Computed values

| Compound | Symmetry | Case | Theory | Remark | Result |
|---|---|---|---|---|---|
| Ag$_2$BaGaGe | P4/nmm | neutral vacant Ga site ($\mathrm{Va_{Ga}}$), 30 atoms/cell | r2SCAN meta-GGA | - | DOS within ~0.4 eV of E$_F$ 0.543 states/eV per atom |
| Al$_2$FeRh$_3$ | P4/mmm | (101) facet, 11.2 Å slab | r2SCAN meta-GGA | - | work function 4.11 eV |
| Fe3Al2Si | P63/mmc | (10-10) surface, 4.1 Å film | r2SCAN meta-GGA | - | magnetic moment per atom 1.25 μ_B/atom |
| AlAu$_4$ | I4/m | (001) facet, 9.5 Å slab | HSE06 hybrid DFT | doubtful: it includes the strain energy of another functional's geometry | γ$_{surf}$ 1.20 J/m² |
| Au$_3$HfNaTe$_4$ | P$\bar{4}$3m | neutral vacant Hf site ($\mathrm{Va_{Hf}}$), 36 atoms/cell | DFT (PBEsol) | doubtful: the moment doesn't fit the electron count, so bands are partly filled on this k-mesh | calculated widest band gap in the vicinity of the Fermi level 0.239 eV; calculated energy gap between occupied and unoccupied states 0.000 eV |
| MoRh4Pt4 | I4/mmm | neutral Rh-on-Pt antisite, 27-atom cell | r2SCAN meta-GGA | - | DOS within ~0.4 eV of E$_F$ 0.928 states/eV per atom |
| Ba$_{12}$CaMgSr$_{10}$ | C2/m | - | PET-OMat-S (machine-learned potential) | - | formation energy from the elements 0.01 eV per atom |
| F$_5$Li$_2$Mn | P$\bar{1}$ | F-site Cl ($\mathrm{Cl_{F}}$) (next to 2 Li and 2 Mn), 1 in every 20 substituted | r2SCAN+rVV10 | - | total spin moment per cell 0.000 μ_B; maximum local spin moment 3.380 μ_B |
| HfTi4NbN6 | Pm | Zr substituting for Ti (site 4 of 4), 1 in 8 | HSE06 hybrid DFT | - | DOS within ~0.4 eV of E$_F$ 0.298 states/eV per atom |
| C$_3$TaTi$_2$ | P$\bar{3}$m1 | (10$\bar{1}$0) facet, 10.7 Å slab | r2SCAN meta-GGA | - | calculated electronic band gap 0.00 eV |
| alpha-cobalt dicyanamide | - | Co-site Fe ($\mathrm{Fe_{Co}}$), 1 in every 4 substituted | mBEEF | doubtful: it includes the strain energy of another functional's geometry | energy of substitution -0.19 eV |
| AsB$_2$P | P$\bar{4}$m2 | neutral vacant B site ($\mathrm{Va_{B}}$), 32 atoms/cell | r2SCAN meta-GGA | - | mean radial shift ⟨Δr⟩ of the defect's first neighbours (negative if inward) 0.001 Å; maximum displacement of a host atom from its unrelaxed position 0.098 Å |
| AlAs$_2$Ga$_5$Sb$_4$ | Pm | Al-site Sn ($\mathrm{Sn_{Al}}$), 1 in every 4 substituted | DFT (PBEsol) | - | calculated energy gap between occupied and unoccupied states 0.000 eV |
| cubic double perovskite Ba$_2$MoO$_6$Y | - | Mo-site Sn ($\mathrm{Sn_{Mo}}$), 1 in every 4 substituted | vdW-DF2 | doubtful: it includes the strain energy of another functional's geometry | energy of substitution 1.43 eV |
| C$_2$NNbTi$_2$ | I4mm | (100) facet, 9.2 Å slab | r2SCAN meta-GGA | - | average nearest-neighbor distance 2.081 Å; film thickness (nucleus to nucleus) 7.697 Å; separation of the closest pair of atoms 1.999 Å |
| GeNb$_6$Pt | Pm$\bar{3}$ | neutral Nb-on-Ge antisite defect ($\mathrm{Nb_{Ge}}$), 32 atoms/cell | HSE06 hybrid DFT | - | DOS within ~0.4 eV of E$_F$ 0.885 states/eV per atom |
| AuFe$_4$Ti | F$\bar{4}$3m | neutral Ti-on-Au antisite defect ($\mathrm{Ti_{Au}}$), 24 atoms/cell | DFT-LDA | - | DOS within ~0.4 eV of E$_F$ 1.026 states/eV per atom; spin polarisation of the electronic states near the Fermi level -11.45 %; total spin moment per cell 23.08 μ_B; maximum local spin moment 1.670 μ_B |
| Al$_2$GaIn$_5$N$_4$P$_4$ | Pm | - | DFT (PBEsol) | - | mixing energy relative to Ga$_3$AlN$_2$P$_2$ and In$_3$AlN$_2$P$_2$ in the R3m structure -36.14 meV per atom |
| MnFe4Ni | Amm2 | - | r2SCAN meta-GGA | doubtful | formation energy from the elements -0.01 eV per atom |
| Cs$_3$In$_2$KO$_8$Sc$_2$ | C2/m | - | HSE06 hybrid DFT | - | calculated electronic band gap 3.91 eV |
| Au$_3$CuIn$_2$ | P4mm | In-site Pb ($\mathrm{Pb_{In}}$) (next to 6 Au and 4 Cu), 1 in every 8 substituted | MS-B86bl | - | DOS within ~0.4 eV of E$_F$ 0.317 states/eV per atom |
| CoCu$_3$Pt$_3$ | R3m | (11$\bar{2}$0) facet, 6.6 Å slab | r2SCAN meta-GGA | doubtful | γ$_{surf}$ 1.92 J/m² |
| delafossite CuAlO2 | R-3m | - | TASK | - | calculated widest band gap in the vicinity of the Fermi level 2.721 eV; calculated energy gap between occupied and unoccupied states 2.721 eV |
| BiFeO$_4$ | Cmmm | neutral vacant O site ($\mathrm{Va_{O}}$) (4-fold site), 24 atoms/cell | r2SCAN meta-GGA | doubtful: a label or description may not fit the structure that was computed | total spin moment per cell 19.19 μ_B |